Calculated properties

Q: What does r2SCAN give for the (114) surface plane of strontium zirconium platinum germanide (Sr₂ZrPt₇Ge₃) (I4̄m2, no. 119)?
A: The surface energy is 1.27 J/m².

Task: estimate the r2SCAN+rVV10 result for sodium octahydrotriborate(310) surface (Pmn2₁, no. 31).
Answer: surface energy 0.25 J/m²

Q: What does r2SCAN give for the (001) surface plane of Ta-Ru compound TaRu₂ (I4/mmm, no. 139)?
A: The surface energy is 2.10 J/m².

Q: What does r2SCAN give for the (010) surface plane of calcium platinum silicide (Ca₂Pt₈Si) (Amm2, no. 38)?
A: The surface energy is 1.64 J/m².

Task: estimate the r2SCAN result for orthorhombic Tm-123(001) surface.
Answer: surface energy 0.74 J/m²

Q: What does PBEsol give for the (0001) surface plane of potassium tantalum sulfide (KTa₃S₆) (P6̄2m, no. 189)?
A: The surface energy is 0.25 J/m².

Task: estimate the r2SCAN+rVV10 result for Bi₃SbSe₆(100) surface (P2₁/m, no. 11).
Answer: surface energy 0.24 J/m²

Q: What does r2SCAN+rVV10 give for Ca₃BO₃P(101̄1) surface (P6₃/mmc, no. 194)?
A: The surface energy is 1.22 J/m².

Q: What does r2SCAN give for the (201̄) surface plane of Mn-Pd compound Mn₃Pd₇ (C2/m, no. 12)?
A: The surface energy is 1.78 J/m².

Q: What does r2SCAN give for the (100) surface of AuInS2 (I-42d) (remark: perhaps lowered by a distortion)?
A: The surface energy is 0.14 J/m².

Q: What does r2SCAN+rVV10 give for the (10-17) surface of Mg4HgS5 (R-3m) (remark: may be polar)?
A: The surface energy is 0.66 J/m².

Q: What does r2SCAN give for the (110) surface of Cu2FeSnSe4 (I-42m) (remark: may be polar)?
A: The surface energy is 0.44 J/m².

Task: estimate the r2SCAN result for the (100) surface plane of gadolinium zinc titanium oxide (Gd₂ZnTiO₆) (P2₁/c, no. 14).
Answer: surface energy 1.35 J/m²

Task: estimate the r2SCAN+U+rVV10 result for rhodium tribromide(001) surface (Pnma, no. 62).
Answer: surface energy 0.15 J/m²

Task: estimate the r2SCAN result for the (100) surface of Li3YMg4 (Im-3m).
Answer: surface energy 0.60 J/m²

Task: estimate the r2SCAN+rVV10 result for the (001) surface plane of silver mercury tin telluride (Ag₂HgSnTe₄) (I4̄2m, no. 121).
Answer: surface energy 0.31 J/m²